The (100) surface of Mg2Cd3S4Se (Imm2) (8.2 Å film) was studied in HSE, where its calculated E_gap equals 3.08 eV.

Within r2SCAN+D3(BJ)-ATM, the (101) surface of Ti5GeSb2 (I4/mcm) (9.2 Å film) is found to have a DOS within ~0.2 eV of EF of 1.036 states/eV per atom.

ZnCdHg4Se2Te4 (C2, no. 5) was studied in GGA-PBEsol (remark: doubtful: it relaxed to a cell whose proportions differ from the given one's by over 8%), where its atomic volume equals 27.9 Å³/atom.

SrZnIn3 (Fmm2, no. 42) was studied in HSE, where its calculated E_gap equals 0.00 eV.

The neutral hafnium self-interstitial in CuInHf2O6 (R3, no. 146) (70-atom host supercell, chemical potentials taken from the elemental phases) was studied in HSE06+D3(BJ) (remark: doubtful: it includes the strain energy of another functional's geometry), where its formation energy equals 1.12 eV.

Neutral interstitial nitrogen in Sr5Cu2O8 (I4/mmm, no. 139) (45-atom supercell) was studied in r²SCAN, where its maximum atomic displacement in the host lattice equals 0.508 Å.

Within r2SCAN+SOC, the Pd2In(010) surface (Pnma, no. 62) (film 4.2 angstroms in thickness) (remark: doubtful: the cells may differ in a second way, such as a distortion that only some of them made, so their differences needn't come from the stated change) is found to have a work function Φ of 4.48 eV.

Within BLYP, a substitutional cobalt impurity at the silicon site (next to 4 Si) in GeSi2 (Pmna, no. 53) (1-in-16 replacement) (remark: doubtful: it includes the strain energy of another functional's geometry) is found to have a substitution energy E_sub of 1.30 eV.

YZrPSe (R3m) was studied in r²SCAN, where its atomic volume equals 21.5 Å³/atom.

Within r²SCAN, Si substituting for Sn in ZnSnSb2 (I-42d) (1 in 8) is found to have a substitution energy E_sub of 0.47 eV.

Mg2YIn3 (Cmmm, no. 65) was studied in PET-OMAD-S (machine-learned potential) (remark: without LO-TO splitting), where its maximum zone-center phonon frequency (no LO-TO splitting) equals 213 cm⁻¹.

Within HSE, Ir2Co3Ag (P3m1, no. 156) (remark: doubtful: it includes the strain energy of another functional's geometry) is found to have an E_form of 0.05 eV per atom.

K2LiHgF6 (Fm-3m, no. 225) was studied in GGA-PBEsol, where its frequency of the highest optical mode at Γ in the computed cell equals 459.3 cm⁻¹, its polycrystalline Poisson's ratio ν (Hill average) equals 0.360 and its aggregate compressional wave velocity VP equals 3.746 km s⁻¹.

Within GGA-PBEsol, CaAuAl (P4/nmm) is found to have an E_form of -0.67 eV per atom.

the AlB2-type TaB2(11-20) surface (P6/mmm, no. 191) (film 4.6 angstroms in thickness) was studied in r²SCAN (remark: doubtful), where its work function Φ equals 5.19 eV. Experimentally, TaB2 (P6/mmm) has a work function of 4.06 eV (extrapolated to 0 K from linear high-temperature dependence).

The (0001) surface of Zr6Ti12O (R-3m) (9.6 Å film) was studied in r²SCAN, where its avg. NN distance rNN equals 2.554 Å, its vertical distance between the film's topmost and bottommost nuclei equals 7.199 Å and its shortest nearest-neighbor distance equals 2.039 Å.

Within r²SCAN, a substitutional potassium impurity at the cesium site in Cs2WClBr5 (I4mm, no. 107) (1-in-8 replacement) is found to have a cell length a of 7.555 Å, a c of 10.61 Å, an average bond length at the dopant site (12 nearest neighbors) of 3.709 Å and a ΔV_atom/V_atom of -1.376 %.

Within GGA-PBEsol, the RaTe(001) surface (Fm-3m, no. 225) (film 10.7 angstroms in thickness) is found to have an ionization potential (IP) of 4.24 eV.

GaAl4NAs4 (Cm, no. 8) was studied in r²SCAN, where its cell length a equals 12.71 Å, its lattice constant b equals 3.828 Å and its c equals 9.398 Å.

A substitutional phosphorus impurity at the cadmium site in stannite-type Cu2CdSnTe4 (1-in-4 replacement) was studied in GGA-PBEsol, where its substitution energy E_sub equals 2.21 eV.

La2Cd3Ga2 (C2/m) was studied in r²SCAN, where its K0 equals 60 GPa.

Mn3FeCoPd2Ni (C2/m) was studied in GGA-PBEsol, where its mean bond length at the Fe site for 12-fold coordination equals 2.688 Å and its mean bond length at the Mn site for 12-fold coordination equals 2.688 Å.

Within r²SCAN, Mn7VB8 (Cc) (far pair) is found to have a minimum V–V separation of 5.089 Å.

Within r²SCAN, Y5C (R-3m, no. 166) is found to have a cell length a of 3.601 Å and a c of 45.47 Å.

Within HSE, a substitutional nitrogen impurity at the sulfur site in chalcopyrite AgGaS2 (I-42d, no. 122) (1-in-16 replacement) is found to have a calculated widest DOS gap near the Fermi level EF of 1.432 eV, a calculated energy gap between occupied and unoccupied states of 0.420 eV, a cell spin magnetic moment of 0.999 Bohr magnetons and a largest local spin magnetic moment μ_spin of 0.335 Bohr magnetons. In the lab, undoped AgGaS2 (chalcopyrite, I-42d) shows a band gap of 2.76 eV.

the ZrPd6Au2(100) surface (C2/m, no. 12) (film 12.6 angstroms in thickness) was studied in r²SCAN, where its work function Φ equals 4.80 eV.

the Y2Pd2In(100) surface (P4/mbm, no. 127) (film 15.3 angstroms in thickness) was studied in LDA, where its work function Φ equals 3.53 eV.

Within HISS, the (001) surface of Ca3InN3 (Cmcm) (12.5 Å film) is found to have a calculated E_gap of 1.52 eV.

Within GGA-PBEsol, a (101) surface slab of Ti3RuZn2 (film thickness ~9 Å, {310}-oriented with respect to the parent cubic axes, Zr in place of the outermost Ti) is found to have a work function Φ of 3.71 eV.

Within r²SCAN, Sc2ZrO (Cmmm, no. 65) is found to have a cell length a of 4.850 Å, a lattice constant b of 9.106 Å, a c of 3.191 Å, a mass density of 4.645 g/cm³, an avg. NN distance rNN of 2.230 Å and a mean bond length at the O site for 6-fold coordination of 2.252 Å.

A substitutional silver impurity at the nickel site in Ni2AuSn4 (R-3m, no. 166) (1-in-8 replacement) was studied in SevenNet-0 (machine-learned potential), where its substitution energy E_sub equals 0.82 eV.

A substitutional lutetium impurity at the strontium site in orthorhombic SrCuO2 (1-in-8 replacement) was studied in r²SCAN, where its cell length a equals 3.541 Å, its lattice constant b equals 16.02 Å, its c equals 3.936 Å, its average bond length at the dopant site (7 nearest neighbors) equals 2.371 Å and its ΔV_atom/V_atom equals -2.081 %.